Computed values

gas-phase ligand exchange Ir(Me-amd)(CO)2 + Zn(C2H5)2 → Ir(C2H5)(CO)2 + Zn(Me-amd)(C2H5), Me-amd: N,N'-dimethylacetamidinate
functional: PW6B95-D3(BJ)//ωB97X-D3(BJ)
remark: not checked against measurements; DFT didn't confirm the whole path; the saddle lies below the separated products; part of the path wasn't followed, so the barrier may be higher
Δ‡H at 298 K referenced to the separated reactants (singlet reaction path): 6.8 kJ/mol

gas-phase oxygen transfer Ru(cymene) + N2O → RuO(cymene) + N2, cymene: p-cymene
functional: r2SCAN-D4//ωB97X-D3(BJ) (ωB97X-V for some structures)
remark: the same calculation in ωB97M-V missed its lab check on activation energies; a far lower saddle may exist
relative enthalpy of the triplet transition state for step 1 of 2 at 298 K (separated reactants = 0): -49.9 kJ/mol

ligand-exchange pathway from WHCl5 + BH3 to WH2Cl4 + BH2Cl in the gas phase
functional: PBE0-D3(BJ)//ωB97X-D3(BJ) (ωB97X-V for some structures)
remark: not checked against measurements
H(TS) − ΣH(isolated starting reactants) at 298 K for step 2 of 2 on the singlet path: -76.6 kJ/mol

gas-phase oxidative addition IrCp + CH4 → IrH(CH3)Cp
functional: r2SCAN-D4//ωB97X-D3(BJ)
remark: the same calculation in ωB97M-V missed its lab check on activation energies; DFT didn't confirm the whole path; strong spin-orbit coupling is left out
relative enthalpy of the triplet transition state for step 2 of 2 at 298 K (separated reactants = 0): -82.9 kJ/mol

Mo(N(CH3)2)4 + AlH3 → MoH(N(CH3)2)3 + AlH2(N(CH3)2) (gas phase)
functional: ωB97M-V//ωB97X-D3(BJ)
remark: not checked against measurements
H(TS) − ΣH(isolated starting reactants) at 298 K for step 1 of 2 on the singlet path: -16.5 kJ/mol

protonolysis reaction Rh(CH2CHCH2)(CO)2(g) + PH3(g) → Rh(PH2)(CO)2(g) + CH3CHCH2(g)
functional: ωB97M-V//ωB97X-D3(BJ)
remark: this method missed its lab check on activation energies
H(TS) − ΣH(isolated starting reactants) at 298 K for step 2 of 2 on the singlet path: 82.7 kJ/mol

gas-phase ligand exchange Ir(Me-amd)(CO)2 + Al(CH3)3 → Ir(CH3)(CO)2 + Al(Me-amd)(CH3)2, Me-amd: N,N'-dimethylacetamidinate
functional: ωB97M-V//ωB97X-D3(BJ)
remark: not checked against measurements; one step's saddle wasn't found in DFT
H(TS) − ΣH(isolated starting reactants) at 298 K for step 1 of 2 on the singlet path: -38.5 kJ/mol

ligand-exchange pathway from Rh(CH2CHCH2)(CO)2 + SiCl(CH3)3 to RhCl(CO)2 + Si(CH2CHCH2)(CH3)3 in the gas phase
functional: r2SCAN-D4//ωB97X-D3(BJ)
remark: not checked against measurements
H(TS) − ΣH(isolated starting reactants) at 298 K for step 1 of 2 on the singlet path: 99.0 kJ/mol

reaction of Ir(acac)(CO)2 with AlH(CH3)2 in the gas phase to give IrH(CO)2 and Al(acac)(CH3)2, acac: acetylacetonate
functional: PW6B95-D3(BJ)//ωB97X-D3(BJ)
remark: not checked against measurements; a lower saddle may exist
H(TS) − ΣH(isolated starting reactants) at 298 K for step 2 of 2 on the singlet path: -132.8 kJ/mol

gas-phase ligand exchange Rh(hfac)(CO)2 + AlH(CH3)2 → RhH(CO)2 + Al(hfac)(CH3)2, hfac: hexafluoroacetylacetonate
functional: PW6B95-D3(BJ)//ωB97X-D3(BJ)
remark: not checked against measurements
H(TS) − ΣH(isolated starting reactants) at 298 K for step 1 of 2 on the singlet path: -30.5 kJ/mol

the gas-phase oxygen transfer RhH(PF3)3 + N2O → RhH(O)(PF3)3 + N2
functional: PBE0-D3(BJ)//ωB97X-D3(BJ)
remark: the same calculation in ωB97M-V missed its lab check on activation energies; a far lower saddle may exist
relative enthalpy of the triplet transition state for step 2 of 2 at 298 K (separated reactants = 0): 174.3 kJ/mol

vapor-phase conversion of TaI5 to Ta(N(CH3)2)I4 by protonolysis with HN(CH3)2 (byproduct HI)
functional: ωB97M-V//ωB97X-D3(BJ)
remark: this method missed its lab check on activation energies; part of the path wasn't followed, so the barrier may be higher
H(TS) − ΣH(isolated starting reactants) at 298 K for step 2 of 2 on the singlet path: 8.3 kJ/mol

oxidative addition reaction Mo(CO)5 + HBr → MoHBr(CO)5 in the gas phase
functional: ωB97M-V//ωB97X-D3(BJ)
remark: this method missed its lab check on activation energies; part of the path wasn't followed, so the barrier may be higher
H(TS) − ΣH(isolated starting reactants) at 298 K for step 2 of 2 on the singlet path: -40.6 kJ/mol

gas-phase silylation Ni(dmap)2 + SiH2Cl2 → Ni(SiHCl2)(dmap) + Hdmap, Hdmap: 1-dimethylamino-2-propanol, dmap: 1-dimethylamino-2-propoxide
functional: PW6B95-D3(BJ)//ωB97X-D3(BJ) (ωB97X-V for some structures)
remark: not checked against measurements
relative enthalpy of the triplet transition state for step 1 of 2 at 298 K (separated reactants = 0): 41.4 kJ/mol

gas-phase silylation Pt(acac)2 + SiHCl3 → Pt(SiCl3)(acac) + Hacac, with Hacac as the enol form of acetylacetone, Hacac: acetylacetone (enol), acac: acetylacetonate
functional: PW6B95-D3(BJ)//ωB97X-D3(BJ)
remark: not checked against measurements
H(TS) − ΣH(isolated starting reactants) at 298 K for step 1 of 2 on the singlet path: 104.3 kJ/mol

gas-phase ligand exchange Rh(acac)(cod) + AlI3 → Rh(cod)I + Al(acac)I2, acac: acetylacetonate, cod: 1,5-cyclooctadiene
functional: ωB97M-V//ωB97X-D3(BJ)
remark: not checked against measurements; a far lower saddle may exist
H(TS) − ΣH(isolated starting reactants) at 298 K for step 1 of 2 on the singlet path: -48.0 kJ/mol

ligand-exchange pathway from MoO2I2 + BCl3 to MoO2ClI + BCl2I in the gas phase
functional: PW6B95-D3(BJ)//ωB97X-D3(BJ)
remark: not checked against measurements; a lower saddle may exist
H(TS) − ΣH(isolated starting reactants) at 298 K for step 1 of 2 on the singlet path: 37.9 kJ/mol

the gas-phase ligand exchange TiBr4 + TiCl4 → TiBr3Cl + TiBrCl3
functional: PW6B95-D3(BJ)//ωB97X-D3(BJ)
remark: not checked against measurements
H(TS) − ΣH(isolated starting reactants) at 298 K for step 2 of 2 on the singlet path: 2.8 kJ/mol

homogeneous gas reaction MoO2Cl2 + GeH3 → MoO2Cl + GeH3Cl (abstraction route)
functional: CCSD(T)//ωB97X-D3(BJ)
remark: the same calculation in ωB97M-V missed its lab check on activation energies; the saddle lies below the separated products; part of the path wasn't followed, so the barrier may be higher; its basis overbinds saddles with such heavy atoms, so the barrier is probably too low
transition-state enthalpy at 298 K (relative to the separated reactants, doublet path): -10.7 kJ/mol

gas-phase insertion of Rh(acac) into H2S to form RhH(acac)(SH), acac: acetylacetonate
functional: PW6B95-D3(BJ)//ωB97X-D3(BJ)
remark: the same calculation in ωB97M-V missed its lab check on activation energies; a ground state's spin is unsure; part of the path wasn't followed, so the barrier may be higher
transition-state enthalpy at 298 K relative to the separated reactants, triplet path: -71.8 kJ/mol

gas-phase ligand exchange Co(acac)2 + SiH2I2 → Co(acac)I + SiH2IOC(CH3)(CHC(CH3)(O)), acac: acetylacetonate
functional: PBE0-D3(BJ)//ωB97X-D3(BJ)
remark: not checked against measurements
transition-state enthalpy at 298 K relative to the separated reactants, quartet path, step 2 of 2: 12.0 kJ/mol

gas-phase reaction PtH(CH3)(COD) + SiH4 → PtH2(COD) + SiH3CH3, cod: 1,5-cyclooctadiene
functional: PBE0-D3(BJ)//ωB97X-D3(BJ)
remark: not checked against measurements
H(TS) − ΣH(isolated starting reactants) at 298 K for step 2 of 2 on the singlet path: 71.5 kJ/mol

gas-phase reaction CoCp(CO)2 + SiF(OSiH3)3 → CoF(CO)2 + Si(OSiH3)3(cyclo[CHCHCHCHCH]), second reactant: a molecular model of a fluoride; surface modeled: silica
functional: PBE0-D3(BJ)//ωB97X-D3(BJ)
remark: not checked against measurements; another of the model's groups binds in the highest saddle, which may lie too low
relative enthalpy of the triplet transition state for step 2 of 2 at 298 K (separated reactants = 0): 146.6 kJ/mol

the gas-phase ligand exchange IrHF5 + AlH3 → IrH2F4 + AlH2F
functional: PW6B95-D3(BJ)//ωB97X-D3(BJ)
remark: not checked against measurements; strong spin-orbit coupling is left out
transition-state enthalpy at 298 K relative to the separated reactants, quartet path, step 1 of 2: -285.5 kJ/mol